Simulation summary

With DFT (LDA), we obtain for the (110) surface plane of monoclinic RuFeP4 (space group No. 10) (12.2 Å thick film) a theoretical band-gap energy of 0.00 eV.